{"compound": "beta′-MoO₃", "system": "Re_Mo center (site 2 of 2), sublattice concentration 1/8", "method": "r²SCAN", "remark": "doubtful", "substitution energy [eV]": 1.47}
{"compound": "monoclinic Ag₄ZnIn₂", "space_group": "C2/m", "system": "(001) slab, 14.6 Å thin film", "method": "HSE06", "work function [eV]": 3.96}
{"compound": "Ir3PtAl4", "space_group": "P4/mmm", "system": "(110) surface, 8.2 Å film", "method": "HSE06", "theoretical band gap [eV]": 0.00}
{"compound": "CrB-type NbB", "system": "Mg_Nb center, sublattice concentration 1/14", "method": "GGA-PBEsol", "density of states within about 0.4 eV of the Fermi level [states/eV per atom]": 0.269}
{"compound": "monoclinic LaY₃LuP₅", "space_group": "Cm", "method": "MACE-MPA-0 (machine-learned potential)", "energy of formation [eV per atom]": -1.59}
{"compound": "trigonal BeCdSSe", "space_group": "P3m1", "system": "Vac_Be⁰ center, 36-site supercell, all Δμ = 0 relative to the elemental phases", "method": "PET-OMat-S (machine-learned potential)", "defect formation energy [eV]": 1.61}
{"compound": "tetragonal Co₄Pt₅Ni", "space_group": "P4/mmm", "system": "Mn_Co center (site 2 of 2), 12.5% Mn-doped", "method": "LDA", "density of states within about 0.4 eV of the Fermi level [states/eV per atom]": 1.369, "spin polarisation near the Fermi level [%]": -32.66, "net spin moment of the cell [μB]": 20.57, "largest spin moment on one atom [μB]": 3.273}
{"compound": "Sc5SeS4", "space_group": "R-3m", "system": "Br substituting for Se, 1 in 4", "method": "PET-MAD-S 1.6 (machine-learned potential)", "substitution energy [eV]": 1.18}
{"compound": "orthorhombic La₂Ru₅Si₄", "space_group": "Fmmm", "method": "GGA-PBEsol", "density of states within about 0.4 eV of the Fermi level [states/eV per atom]": 0.392}
{"compound": "chalcopyrite In₀.₅Ga₀.₅As", "system": "(110) slab, 12.5 Å thin film", "method": "HSE06", "mean distance to the nearest neighbour [Å]": 2.496, "distance between the film's outermost nuclei [Å]": 11.13, "shortest distance between two atoms [Å]": 2.424}
{"compound": "monoclinic Y₃Ru₃Ga₈", "space_group": "C2/m", "system": "Gaᵢ⁰ center, 28-atom host supercell", "method": "r²SCAN+SOC", "density of states within about 0.4 eV of the Fermi level [states/eV per atom]": 0.457}
{"compound": "trigonal Hf₃S₄Se₂", "space_group": "P31m", "system": "2D sheet, 2-layer-thick film", "method": "rVV10", "electron affinity [eV]": 5.17}
{"compound": "tetragonal Ti₂VSi₂", "space_group": "P4/mbm", "method": "r²SCAN", "density of states within about 0.4 eV of the Fermi level [states/eV per atom]": 0.565}
{"compound": "La8CoPd3", "space_group": "R-3m", "method": "MACE-MPA-0 (machine-learned potential)", "remark": "doubtful: it relaxed to a cell whose proportions differ from the given one's by over 8%", "shear modulus (Hill average) [GPa]": 10.73, "Young's modulus (Hill average) [GPa]": 28.77, "elastic constant C11 [GPa]": 45.17, "elastic constant C12 [GPa]": 24.71, "elastic constant C13 [GPa]": 24.58, "elastic constant C33 [GPa]": 34.40}
{"compound": "rhombohedral KLa₂TaO₆", "space_group": "R3", "system": "Vac_O⁰ center (3-fold site), 30-site supercell, all Δμ = 0 relative to the elemental phases", "method": "r²SCAN", "remark": "doubtful: the cells may differ in a second way, such as a distortion that only some of them made, so their differences needn't come from the stated change", "defect formation energy [eV]": 6.56}
{"compound": "tetragonal Mn₂Rh₉Cu", "space_group": "P4/mmm", "system": "Vac_Rh⁰ center (site 1 of 4), 48-site supercell, all Δμ = 0 relative to the elemental phases", "method": "GGA-PBEsol", "defect formation energy [eV]": 1.95}